{"formula": "FeCaLiN2", "sg": "P21/c, monoclinic", "xc": "DFT (r2SCAN)", "calculated density [g/cm³]": 3.79, "decomposition energy ΔEd (compound minus competing phases) [meV atom⁻¹]": -43, "atomization energy per atom [eV per atom]": 4.33}